First-principles data

3C-SiC, Sb-on-C substitution by r²SCAN with HSE06 band edges (remark: further charges may be stable) -> transition level ε(0/+1) measured down from the CBM 0.04 eV
tetragonal rutile SnO2, F-on-O substitution by hybrid DFT (HSE06) -> transition level ε(0/+1) measured down from the CBM 0.03 eV